Simulation summary

We ran r2SCAN-D4/SMD//B3LYP-D4 with no outer waters on the ligand-exchange equilibrium [HfF(OH)3(H2O)2] + HF ⇌ [HfF2(OH)2(H2O)2] + H2O in water (remark: not checked against measurements, and ωB97M-V/SMD's mean absolute error on binding constants is 8.1 log units) and found that its log10 equilibrium constant (25 °C) is 11.5.
When the aqueous equilibrium [RuO(OH)4] + HF ⇌ [RuO2F(OH)(H2O)] + H2O is calculated with r2SCAN-D4/SMD//B3LYP-D4 with 12 explicit outer waters (remark: not checked against measurements, and ωB97M-V/SMD's mean absolute error on binding constants is 1.8 log units; a structure keeps a stray imaginary mode), the log10 equilibrium constant (25 °C) is -0.3.
When the exchange reaction H2O2 + [Ta(O2)2(OH)2(H2O)]⁻ ⇌ H2O + [Ta(O2)3(H2O)2]⁻ in aq. solution (ligand, in any protonation state: peroxide) is calculated with DLPNO-CCSD(T)/CBS//B3LYP-D4 plus ωB97M-V/SMD solvation with no outer waters (remark: not checked against measurements, and ωB97M-V/SMD's mean absolute error on binding constants is 8.1 log units), the log10 equilibrium constant (25 °C) is 1.2.
We ran ωB97M-V/C-PCM//B3LYP-D4 with no outer waters on the aqueous equilibrium [TaO(OH)3(H2O)2] + H3PO4 ⇌ [Ta(HPO4)(OH)3(H2O)2] + H2O (ligand, in any protonation state: phosphate) (remark: not checked against measurements, and ωB97M-V/SMD's mean absolute error on binding constants is 8.1 log units) and found that its log10 equilibrium constant (25 °C) is 7.7.
We ran ωB97M-V/SMD//B3LYP-D4 with no outer waters on the aqueous equilibrium [WO4]²⁻ + H4SiO4 ⇌ [WO3(H2SiO4)]²⁻ + H2O (ligand, in any protonation state: silicate) (remark: not checked against measurements, and ωB97M-V/SMD's mean absolute error on binding constants is 8.1 log units) and found that its log10 equilibrium constant (25 °C) is -3.6 and its standard reaction free energy ΔG° at 25 °C is 20.6 kJ/mol.
When the aqueous equilibrium [MoO3(OH)]⁻ + C2H4O3 ⇌ [MoO2(C2H2O3)(OH)(H2O)]⁻ (ligand, in any protonation state: glycolate) is calculated with ωB97M-V/SMD//B3LYP-D4 with 12 explicit outer waters (remark: not checked against measurements, and ωB97M-V/SMD's mean absolute error on binding constants is 1.8 log units), the log10 equilibrium constant (25 °C) is 5.7 and the standard reaction free energy ΔG° at 25 °C is -32.5 kJ/mol.
When the aqueous equilibrium [Hf(HPO4)(OH)2(H2O)3] + H3PO4 ⇌ [Hf(HPO4)(H2PO4)(OH)(H2O)3] + H2O (ligand, in any protonation state: phosphate) is calculated with ωB97M-V/C-PCM//B3LYP-D4 with no outer waters (remark: not checked against measurements, and ωB97M-V/SMD's mean absolute error on binding constants is 8.1 log units), the log10 equilibrium constant (25 °C) is 10.1.
We ran LC-ωPBE-D3(BJ)/SMD//B3LYP-D4 with no outer waters on the aqueous equilibrium [Ti(OH)4(H2O)2] + C5H9NO2 ⇌ [Ti(C5H8NO2)(OH)3(H2O)] + 2 H2O (ligand, in any protonation state: L-prolinate) (remark: not checked against measurements, and ωB97M-V/SMD's mean absolute error on binding constants is 8.1 log units) and found that its log10 equilibrium constant (25 °C) is 8.2.
We ran r2SCAN-D4/SMD//B3LYP-D4 with no outer waters on the aqueous equilibrium [Si(OH)4] + C6H6O3 ⇌ [Si(C6H5O3)(OH)3] + H2O (ligand, in any protonation state: maltolate) (remark: not checked against measurements, and ωB97M-V/SMD's mean absolute error on binding constants is 8.1 log units) and found that its log10 equilibrium constant (25 °C) is -2.3.
When [PtCl4(OH)2]²⁻(aq) + Cl⁻(aq) + H⁺(aq) ⇌ [PtCl5(OH)]²⁻(aq) + H2O is calculated with LC-ωPBE-D3(BJ)/SMD//B3LYP-D4 with no outer waters and a literature proton hydration energy (remark: not checked against measurements, and ωB97M-V/SMD's mean absolute error on binding constants is 8.1 log units), the log10 equilibrium constant (25 °C) is 14.4.
We ran ωB97M-V/SMD//B3LYP-D4 with 12 explicit outer waters on the exchange reaction H2O2 + [Sb(HO2)2(OH)4]⁻ ⇌ H2O + [Sb(HO2)3(OH)3]⁻ in aq. solution (ligand, in any protonation state: peroxide) (remark: not checked against measurements, and ωB97M-V/SMD's mean absolute error on binding constants is 1.8 log units) and found that its log10 equilibrium constant (25 °C) is -1.2 and its standard reaction free energy ΔG° at 25 °C is 6.7 kJ/mol.
When the aqueous complexation reaction [Zr(OH)2(H2O)6]2+ + C2H4O2 = [Zr(C2H3O2)(OH)(H2O)6]2+ + H2O (ligand, in any protonation state: acetate) is calculated with PBE0-D3(BJ)/SMD//B3LYP-D4 with no outer waters (remark: not checked against measurements, and ωB97M-V/SMD's mean absolute error on binding constants is 8.1 log units), the log10 equilibrium constant (25 °C) is 1.9.
We ran DLPNO-CCSD(T)/CBS//B3LYP-D4 plus ωB97M-V/SMD solvation with no outer waters on the reaction [Hf(OH)2(H2O)6]²⁺ + HF ⇌ [HfF(OH)(H2O)5]²⁺ + 2 H2O in aqueous solution (remark: not checked against measurements, and ωB97M-V/SMD's mean absolute error on binding constants is 8.1 log units) and found that its log10 equilibrium constant (25 °C) is 13.0.
When the addition of neutral HF to [MoO2(OH)2(H2O)] yielding [MoO2F(OH)(H2O)2] in aqueous medium is calculated with ωB97M-V/C-PCM//B3LYP-D4 with no outer waters (remark: not checked against measurements, and ωB97M-V/SMD's mean absolute error on binding constants is 8.1 log units), the log10 equilibrium constant (25 °C) is 6.3.
When the exchange reaction H2O2 + [CrO3(OH)]⁻ ⇌ H2O + [CrO2(O2)(OH)]⁻ in aq. solution (ligand, in any protonation state: peroxide) is calculated with ωB97M-V/SMD//B3LYP-D4 with 12 explicit outer waters plus a DLPNO-CCSD(T) correction found without them (remark: not checked against measurements, and ωB97M-V/SMD's mean absolute error on binding constants is 1.8 log units; a large T1 diagnostic), the log10 equilibrium constant (25 °C) is 3.3.
When [GeF5(OH)]²⁻ + HF ⇌ [GeF6]²⁻ + H2O in water is calculated with ωB97M-V/SMD//B3LYP-D4 with 12 explicit outer waters (remark: not checked against measurements, and ωB97M-V/SMD's mean absolute error on binding constants is 1.8 log units), the log10 equilibrium constant (25 °C) is 4.6 and the standard reaction free energy ΔG° at 25 °C is -26.4 kJ/mol.
When [MoO4]²⁻ + C3H6O3 ⇌ [MoO3(C3H4O3)]²⁻ + H2O in water (ligand, in any protonation state: L-lactate) is calculated with ωB97M-V/C-PCM//B3LYP-D4 with no outer waters (remark: not checked against measurements, and ωB97M-V/SMD's mean absolute error on binding constants is 8.1 log units), the log10 equilibrium constant (25 °C) is 8.2.
We ran r2SCAN-D4/SMD//B3LYP-D4 with no outer waters on the exchange reaction C2H4O2 + [NbO(OH)4(H2O)]⁻ ⇌ H2O + [NbO(C2H3O2)(OH)3(H2O)]⁻ in aq. solution (ligand, in any protonation state: acetate) (remark: not checked against measurements, and ωB97M-V/SMD's mean absolute error on binding constants is 8.1 log units) and found that its log10 equilibrium constant (25 °C) is 5.9.
We ran DLPNO-CCSD(T)/CBS//B3LYP-D4 plus ωB97M-V/SMD solvation with no outer waters on the exchange reaction C2H5NO2 + [Sb(OH)4]⁻ ⇌ H2O + [Sb(C2H4NO2)(OH)3]⁻ in aq. solution (ligand, in any protonation state: glycinate) (remark: not checked against measurements, and ωB97M-V/SMD's mean absolute error on binding constants is 8.1 log units) and found that its log10 equilibrium constant (25 °C) is 4.6.
We ran PBE0-D3(BJ)/SMD//B3LYP-D4 with no outer waters on [SnF4(OH)2]²⁻ + HF ⇌ [SnF5(OH)]²⁻ + H2O in water (remark: not checked against measurements, and ωB97M-V/SMD's mean absolute error on binding constants is 8.1 log units) and found that its log10 equilibrium constant (25 °C) is 8.7.
When [Ge(OH)6]2- + C6H8O7 = [Ge(C6H4O7)(OH)2(H2O)]2- + 3 H2O (aqueous) (ligand, in any protonation state: citrate) is calculated with LC-ωPBE-D3(BJ)/SMD//B3LYP-D4 with no outer waters (remark: not checked against measurements, and ωB97M-V/SMD's mean absolute error on binding constants is 8.1 log units), the log10 equilibrium constant (25 °C) is 28.7.
When [SnCl2(OH)2(H2O)2](aq) + H⁺(aq) + Cl⁻(aq) = [SnCl3(OH)(H2O)2](aq) + H2O is calculated with r2SCAN-D4/SMD//B3LYP-D4 with no outer waters and a literature proton hydration energy (remark: not checked against measurements, and ωB97M-V/SMD's mean absolute error on binding constants is 8.1 log units), the log10 equilibrium constant (25 °C) is 9.9.
When the ligand-exchange equilibrium [Si(OH)4] + C4H6O6 ⇌ [Si(C4H5O6)(OH)3] + H2O in water (ligand, in any protonation state: L-tartrate) is calculated with ωB97M-V/C-PCM//B3LYP-D4 with no outer waters (remark: not checked against measurements, and ωB97M-V/SMD's mean absolute error on binding constants is 8.1 log units), the log10 equilibrium constant (25 °C) is -1.6.
When the aqueous equilibrium [MoOF5]⁻ + HF ⇌ [MoF6(OH)]⁻ is calculated with ωB97M-V/SMD//B3LYP-D4 with no outer waters (remark: not checked against measurements, and ωB97M-V/SMD's mean absolute error on binding constants is 8.1 log units), the log10 equilibrium constant (25 °C) is -19.7 and the standard reaction free energy ΔG° at 25 °C is 112.2 kJ/mol.